Fe1 P1 Se1 (P2<sub>1</sub>/c) (-1.5% uniaxial strain along [001]) was studied in SevenNet-0 (machine-learned potential), where its energy relative to the unstrained structure equals 1.350 meV per atom and its σ (uniaxial, tension positive) equals -1.908 GPa.
Within SevenNet-l3i5 (machine-learned potential), HgZnSeTe (Pmn21) is found to have an atomic volume of 30 Å3/atom.